First-principles data

With HSE06, we obtain for Al₂InB₂N₅ (space group Imm2, orthorhombic) ([001] axis strained uniaxially by -3%) an a of 2.935 angstrom, a b-axis length of 14.52 angstrom, a lattice constant c of 4.235 angstrom, a D_calc of 4.792 g/cm³, an average nearest-neighbor distance ⟨dNN⟩ of 1.707 angstrom and a minimum distance from N to its nearest neighbors of 1.575 angstrom.

With HISS, we obtain for CaSrBaB₂O₆ (space group Cm, monoclinic) a theoretical Eg of 6.56 eV.

With HSE06, we obtain for VCo (space group Pm3̄m, cubic) (remark: without LO-TO splitting) a maximum zone-center phonon frequency (no LO-TO splitting) of 263 cm^-1.

With r2SCAN, we obtain for RbSrCO3F (space group P-6m2) (+2% biaxial strain in the (10-10) plane, other dimensions held) a static dielectric constant ε0 of 7.4.

With PBEsol, we obtain for Cu₂ZrNb (space group P4mm, tetragonal) an elastic constant C13 of 142.4 GPa, an elastic constant C33 of 195.7 GPa, an elastic constant C44 of 68.44 GPa, a Poisson's ratio νH in the Hill approximation of 0.371, a polycrystalline longitudinal sound velocity of 5.076 km s⁻¹ and a polycrystalline transverse sound velocity of 2.298 km s⁻¹.

Calculations on ordered In₀.₈Ga₀.₂P₀.₆As₀.₄ (space group R3m, rhombohedral) with PBEsol yield a formation energy from the elements of -0.20 eV atom⁻¹.

With r²SCAN+D3(BJ), we obtain for PtCl3I (space group C2/m) a directionally averaged hole effective mass (harmonic mean) of 1.249 m₀, a Voigt–Reuss–Hill shear modulus of 8.38 GPa, a Young's modulus (Voigt–Reuss–Hill average) of 22.86 GPa and a Poisson's ratio νH in the Hill approximation of 0.363.

With PET-OMAD-S (machine-learned potential), we obtain for ordered Ga₀.₅Al₀.₅N (space group Pmmn, orthorhombic) an average volume per atom of 8.9 Å³/atom.

With r2SCAN, we obtain for ordered Mg₀.₂₅Zn₀.₅Cd₀.₂₅Te₀.₂₅S₀.₂₅Se₀.₅ (space group Pm, monoclinic) a CBM effective mass of 0.15 m₀.

With HSE06, we obtain for SnTe (space group R3̄m, rhombohedral) (under biaxial strain of -0.75% in the (0001) plane) a theoretical Eg of 0.00 eV. As measured, unstrained SnTe (rock salt) has a band gap of 0.18 eV (300 K, direct).

With PET-OMAD-S (machine-learned potential), we obtain for Ga₄Au₄Sc₂YLa (space group C2/m, monoclinic) an average volume per atom of 19.8 Å³/atom.

Calculations on Cs2K2Mg4SbP3 (space group I4mm) with r2SCAN (remark: without LO-TO splitting) yield a maximum zone-center phonon frequency (no LO-TO splitting) of 339 cm^-1.